Within GGA-PBEsol, orthorhombic RuFe2(100) [No. 69] (4.3-Å-thick slab) is found to have a mean density of states in a window of roughly ±0.2 eV centred on EF of 1.686 states/eV per atom, a spin polarisation of the electronic states near the Fermi level of -10.10 % and a maximum spin magnetic moment on a single atom of 3.030 Bohr magnetons.
Within rev-vdW-DF2, a sheet of YCl [R-3m] (2 layers) is found to have a mean density of states in a window of roughly ±0.2 eV centred on EF of 1.652 states/eV per atom.
orthorhombic TiVSi4(010) [No. 38] (6.9-Å-thick slab) was studied in GGA-PBE, where its mean density of states in a window of roughly ±0.2 eV centred on EF equals 0.515 states/eV per atom.
Within DFT-LDA, monoclinic ordered Hf0.5Ti0.5N(010) [No. 12] (4.6-Å-thick slab) is found to have a mean density of states in a window of roughly ±0.2 eV centred on EF of 0.647 states/eV per atom.